First-principles data

[r2SCAN+D3(BJ)] WSTe [No. 6], -3% uniaxial strain along [010]: density of electronic states g(E) within roughly 0.4 eV on either side of the Fermi level = 0.259 states/eV per atom, E_strained − E_unstrained = 9.948 meV/atom, axial stress under uniaxial loading (tensile positive) = -4.666 GPa
[optB88-vdW] ordered Ba0.5Sr0.5TiO3 [No. 225], +3.38% shear strain between [001] and [110]: harmonic average of the effective mass of holes over crystal directions = 1.174 m₀, E_strained − E_unstrained = 5.544 meV/atom, τ = 4.157 GPa
[HSE] In2AlP3 [No. 119]: calculated Eg = 2.00 eV
[r²SCAN] ordered Sr0.5Ca0.5Hf0.5Ti0.5O3 [No. 216] (remark: doubtful): harmonic average of the effective mass of holes over crystal directions = 1.209 m₀